Calculated properties

DD-PBE0 on HSE06 geometries gives vanadium (V, which isn't a vacancy) on Si's site in beta-Si3N4 (P63/m) (charge -1, spin 1, about Cs symmetry, nucleus: Si with 4 N at 1.67 to 1.75 Å, 2.96 Å from the atom with the most spin, mean of 2 alike) (remark: the isotropic part lacks core polarization) a ²⁹Si isotropic hyperfine coupling constant of -10.2 MHz and an anisotropic part b of the silicon-29 hyperfine interaction (where A∥ = a + 2b) of -0.79 MHz.

rev-vdW-DF2 gives substitutional Rh at the W site 3.1 Å below the Si-terminated (112) surface of tetragonal WSi2 a z(Rh) − z(top atoms of clean surface) of -3.23 angstrom, an off-site relaxation distance of rhodium of 0.09 angstrom, a minimum Rh–Si interatomic distance of 2.56 angstrom, a Bader charge on Rh of -0.75 e and a maximum host-atom displacement Δr_max of 0.17 angstrom.

r²SCAN on HSE06 geometries gives lanthanum replacing aluminum neighboring gallium replacing aluminum (La_{Al}–Ga_{Al}) in alpha-Al2O3 (charge -1, spin 1/2, about C1 symmetry, nucleus: O with 3 Al at 1.84 to 1.97 Å, 2.28 Å from the atom with the most spin) (remark: this charge is never the stable one) a ¹⁷O NQCC of 2.77 MHz and a Voronoi spin population of the atom of 0.035 electrons.

HSE06 on r²SCAN geometries gives an O atom (bonded to 3 Ga; 3.59 Å from the defect) at an O vacancy (charge +2; the missing O was bonded to 1 In and 2 Ga; nearest metals Ga at 2.0 Å, Ga at 2.3 Å, In at 2.5 Å, Ga at 2.9 Å and Ga at 3.1 Å) in amorphous In-Ga mixed oxide with a molar In-to-Ga ratio of 1:2 (remark: such values missed their lab check; a learned potential made the glass; the sign means little, as η is near 1) a ¹⁷O quadrupolar coupling constant C_Q of 5.34 MHz.

r2SCAN gives a Ga atom (bonded to 4 O; 3.13 Å from the defect) at an O vacancy with one H 3.6 Å away (charge -1; as H on metal; the missing O was bonded to 2 In and 1 Zn; the metals nearest to the vacant site are Zn at 1.4 Å, Ga at 1.5 Å, In at 2.4 Å, Zn at 2.9 Å and Zn at 3.5 Å) in amorphous InGaZnO4 (cooled at 3 K/ps) (remark: not checked against measurements; a learned potential made the glass; metals trap two of the electrons, and in HSE06 such forms are almost never as stable as charge +1; without the cell's charged background, about 0.2 eV higher per unit of positive charge; with the core hole its sign may differ) a ΔEB(Ga 1s, initial state) with respect to the pristine-film Ga average of -0.52 eV and a Ga 1s binding energy shift without final-state effects, relative to the same atom in the absence of the defect of 0.04 eV.

r²SCAN+rVV10//rev-vdW-DF2 predicts that MeCp-precovered Rh(211) (1.7 ligands/nm²) with adsorbed CH2OH (simulation cell of 1.78 nm² in the surface plane) (remark: the same calculation in rev-vdW-DF2 missed its lab check on clean surfaces; the layer has a lower arrangement that the search missed; the slab's lower magnetic state isn't used; the clean surface's cell may differ in width) has a change in adsorption energy relative to the clean surface (positive = weaker binding) of 0.07 eV.

r2SCAN predicts that a Zn atom (bonded to 4 O; 2.46 Å from the defect) at interstitial H (charge +1; as a hydroxyl; nearest metals Zn at 2.4 Å, Zn at 2.5 Å, Ga at 2.6 Å, Zn at 2.7 Å and Ga at 3.4 Å) in amorphous Ga-Zn mixed oxide with a molar Ga-to-Zn ratio of 1:2 (remark: such values missed their lab check; a learned potential made the glass; includes a lasting rearrangement of the glass) has a ⁶⁷Zn C_Q of 29.8 MHz and an electric field gradient asymmetry parameter of 0.57.

r²SCAN with semicore states predicts that a Ga atom (bonded to 4 O at 1.82 to 1.88 Å) (the higher in coupling of 2 such) in amorphous In-Ga mixed oxide with a molar In-to-Ga ratio of 1:5 (no defects, quench #5) (remark: such values missed their lab check; a learned potential made the glass) has a NQCC C_Q for Ga-71 of 16.3 MHz.

r²SCAN-D4//ωB97X-D3(BJ) predicts that the homogeneous gas-phase protolytic reaction between SiH2Cl2 and CH3C(O)OH producing SiHCl2OC(CH3)(O) and H2 (remark: the same calculation in ωB97M-V missed its lab check on activation energies) has an enthalpy of activation at 298 K (singlet pathway, from separated reactants) of 52.0 kJ/mol.

r²SCAN+rVV10 gives a w-Al0.86B0.14N(0001) parallel-plate capacitor (WSi2(110) plates, shorted, V = 0) (8 cation planes thick, ordered alloy with zigzag chains of the rarer cation, tetragonal WSi2 strained to fit the film, single domain) (remark: this method missed its lab check; an interface reacted; includes any change in the interface's bonding) a change in the interfacial barrier EC − EF on ferroelectric switching (P away from minus toward the electrode) of 0.51 eV and an effective screening length λ_eff of 0.017 angstrom.

harmonic transition-state theory on optB88-vdW//rev-vdW-DF2 predicts that HCHO* dissociation to HCO* + H* on Cl/Ir(111) with 7.8 Cl atoms/nm² (simulation cell of 1.03 nm² in the surface plane) (remark: the same calculation in rev-vdW-DF2 missed its lab check on clean surfaces' barriers; the layer rearranges into a higher form than its reference, and a lower one may exist; the search may have missed a lower arrangement of the layer) has a 300 °C reverse rate constant per site at unit coverages, log10(k/s⁻¹) of 6.0.

LAK on r²SCAN geometries gives a Zn atom (bonded to 4 O; to 5 O without the defect; 2.53 Å from the defect) at an O vacancy (charge +2; the missing O was bonded to 2 Ga and 2 Zn; nearest metals Ga at 1.9 Å, Zn at 2.4 Å, Ga at 2.4 Å, Zn at 2.5 Å and Zn at 3.6 Å) in amorphous In-Ga-Zn-O (In:Ga:Zn = 2:1:3) (remark: such values missed their lab check; a learned potential made the glass; includes a lasting rearrangement of the glass) a ⁶⁷Zn C_Q of 25.4 MHz.

HSE06 predicts that chromium replacing hafnium (Cr_{Hf}) in HfZrO4 (Pc, no. 7) (polar orthorhombic phase, Hf and Zr in alternate (001) planes, charge -1, spin 3/2, about C1 symmetry, nucleus: O with 2 Zr at 2.08 to 2.21 Å, 1 Cr at 2.21 Å and 1 Hf at 2.24 Å, 2.21 Å from the atom with the most spin) has a ¹⁷O Fermi contact term of -2.78 MHz, an anisotropic part b of the ¹⁷O hyperfine interaction (A∥ = a_iso + 2b) of -0.79 MHz, a ¹⁷O NQCC of -1.77 MHz, an asymmetry parameter η of 0.17, a Voronoi spin population of the atom of 0.015 electrons and a PAW-sphere s spin population of the atom of 0.001 electrons.

rev-vdW-DF2 predicts that an isolated Ni adatom on a 1T-SnS2 monolayer (remark: the same calculation in r2SCAN+rVV10 missed its lab check on barriers) has a ΔE_hop, easy direction of 1.428 eV.

r²SCAN+rVV10 predicts that a gain peak (mostly the C-O stretch of O bonded to C and W) in the infrared difference spectrum (after less before, reacting groups only, field normal to the surface, 20 cm-1 line width) of the step Mo(CO)6 → Mo(CO)5* + CO* on bare W(110) (1.1 nm² cell) (remark: such values missed their lab check in r2SCAN+rVV10; the product may have lower forms) has a vibrational frequency in the harmonic approximation of 1208 cm^-1.

ωB97M-V/SMD//B3LYP-D4 gives Ge–Ge bond breaking in Ge(OH)3–GeH3 by neutral HF accompanied by H3O⁺ in aqueous medium, a molecular model of germanium (associative reaction path, 1 M etchant as a preformed complex, 3 added explicit waters) (remark: this method missed its lab check) an E_elec(PC) rel. to isolated reactants of -46.4 kJ/mol.

r²SCAN with half a core hole predicts that an O atom (neighbours Ga at 1.85 Å (which has 4 O), Ga at 1.87 Å (5 O), Zn at 2.08 Å (4 O)) in amorphous Ga-Zn mixed oxide with a molar Ga-to-Zn ratio of 5:1 (defect-free, melt-quenched sample 2, broadened by 1 eV, energy scale aligned to the experimental peak of ZnO) (remark: such values missed their lab check; a learned potential made the glass) has an oxygen K-edge photoabsorption onset (defined by σ reaching 0.25 Mb) of 532.75 eV, a spectral centroid Ec of the oxygen K-edge absorption in the range 528 to 548 eV of 538.85 eV, a location of the 1st of 2 maxima in the O K-edge absorption cross-section of 534.6 eV and an O K-edge NEXAFS peak energy (2nd peak out of 2) of 537.7 eV.

HSE06 predicts that technetium replacing zirconium (Tc_{Zr}) in monoclinic ZrO2 (P2_1/c, no. 14) (charge 0, spin 3/2, about C1 symmetry, nucleus: O with 3 Zr at 2.08 to 2.16 Å, 2.77 Å from the atom with the most spin) has a l = 1 component of the spin population in the atom's PAW sphere of 0.021 electrons.

transition-state theory on RPBE//r²SCAN+rVV10 predicts that the reaction Cl(g) + H* → HCl(g) (abstraction by a radical) at a surface Si atom on H-covered Si(111) (1.15 nm² cell) (remark: r2SCAN+rVV10 missed its lab check on barriers; a lower path may exist; a state is metallic, and so sensitive to the k-mesh; other bonds change too; the surface has already gained unpaired spins) has a log10(k/s⁻¹) from the adsorbed state at 400 °C of 9.6, a log10(k/s⁻¹) from the adsorbed state at 600 °C of 10.5, a log10(k/s⁻¹) from the adsorbed state at 800 °C of 11.1 and a log10(k/s⁻¹) from the adsorbed state at 1000 °C of 11.6.

LAK on r²SCAN geometries gives an H atom (of a hydroxyl; nearest O at 0.969 and 2.34 Å; its O has Zn at 1.99 Å (which has 4 O), Ga at 2.05 Å (6 O), Zn at 2.08 Å (5 O)) at interstitial H (charge +1; as a hydroxyl; nearest metals Zn at 2.3 Å, Ga at 2.5 Å, Zn at 2.5 Å, In at 2.7 Å and Ga at 2.9 Å) in amorphous In-Ga-Zn-O (In:Ga:Zn = 2:1:2) (remark: such values missed their lab check, which had only other elements; a learned potential made the glass) a C_Q(²H) of 0.289 MHz and an electric field gradient asymmetry parameter of 0.07.

r²SCAN-D4//rev-vdW-DF2 predicts that the sublimation Ga2(tBu)4(CH5N2)2(s) → Ga2(tBu)4(CH5N2)2(g) (CH5N2 has SMILES C[N-]N) (hypothetical molecular crystal isostructural with the Al analogue, space group P21/c, 2 f.u. per primitive cell, ordered approximation to a disordered crystal) (remark: the same calculation in rev-vdW-DF2 missed its lab check on differences between like compounds) has an electronic sublimation energy (no vibrational corrections) of 118.0 kJ/mol, a subl. enthalpy (298 K) of 115.6 kJ/mol and a van der Waals (D4) contribution to the static-lattice sublimation energy of 84.2 kJ/mol.

r2SCAN gives zinc replacing gallium neighboring beryllium replacing gallium (Zn_{Ga}–Be_{Ga}) in wurtzite GaN (P6_3mc, no. 186) (minimum-energy configuration at every charge state) (remark: the pair may not be bound; not checked against measurements) a relaxation volume (charge state -2, electron reservoir at the VBM) of -4.8 Å^3, a relaxation volume in charge state -2 with the Fermi level at the conduction band minimum of -16.3 Å^3, a change in formation energy per unit tensile biaxial strain in the (001) plane for charge state -2 with the Fermi level at the valence band maximum of 148 meV/%, a dE_f/dε for uniaxial stress ∥ [100] (ε > 0 in tension, q = -2, EF = E_VBM, min. over orientations) of 46 meV/% and a max. dE_f/dε over orientations (uniaxial stress ∥ [100], tensile ε > 0, q = -2, EF = E_VBM) of 53 meV/%.

rev-vdW-DF2 gives the reaction Mo(C6H6)* → Mo* + C6H6* on Mo/Si-terminated tetragonal MoSi2(110) (remark: this method puts whole depositions too far uphill) a reaction energy with each species adsorbed separately of 1.71 eV.

rev-vdW-DF2 predicts that Rh(CH2CHCH2)(CO)2* dissociation to Rh(CH2CHCH2)(CO)* and CO* on Al–Rh-terminated RhAl(110) with an adlayer of 15.8 Al atoms nm⁻² (simulation cell of 1.01 nm² in the surface plane) (remark: the surface itself rearranges) has a length of the breaking Rh-C bond in the transition state of 2.56 angstrom, an absolute value of the transition-state imaginary frequency, frozen slab of 74 cm^-1 and a ZPVE correction to the forward barrier height of -0.05 eV.